With r²SCAN+rVV10, we obtain for BaSn₂I₆ in R-3m, #166 a calculated Eg^dir (with SOC) of 1.96 eV.